DFT results

[DFT (LDA)] rhombohedral IrCo₃GeSi₃ (space group R3), neutral Si on the Ir site, 32-atom simulation cell, with respect to the elemental phases (remark: doubtful: it includes the strain energy of another functional's geometry): formation energy E_f = 3.04 eV
[DFT-PBEsol] cubic TiW (space group Pm-3m), neutral Ti on the W site, 32-atom supercell, Ti-rich conditions: formation energy E_f = -0.05 eV
[SevenNet-0 (machine-learned potential)] trigonal PtNiSi (space group P3m1), neutral Si vacancy (next to 3 Ni and 4 Pt), 24-atom simulation cell, with respect to the elemental phases: formation energy E_f = 2.57 eV
[PET-OMAD-S (machine-learned potential)] orthorhombic Ti₂PtNiSi₂ (space group Pmn2₁), neutral Pt on the Ti site (11-fold site), 24-atom simulation cell, with respect to the elemental phases: formation energy E_f = 1.50 eV
[PBE+D3(BJ)] trigonal ordered Sn₀.₃₇₅Si₀.₁₂₅Ge₀.₅ (space group P3m1), neutral Ge vacancy (site 2 of 4), 32-atom simulation cell, with respect to the elemental phases (remark: doubtful: it includes the strain energy of another functional's geometry): formation energy E_f = 1.23 eV
[PBE+D3(BJ)] trigonal HfSSe (space group P3m1), neutral Hf vacancy, 27-atom simulation cell, with respect to the elemental phases: formation energy E_f = 7.11 eV
[DFT-PBEsol] rhombohedral ScInO₃ (space group R-3), neutral Sc vacancy, 40-atom simulation cell, with respect to the elemental phases: formation energy E_f = 13.74 eV
[AM05] TiVGe4 (space group F222), neutral Ti-on-V antisite, 36-atom cell, from the pure elements (remark: doubtful: it includes the strain energy of another functional's geometry): formation energy E_f = -0.95 eV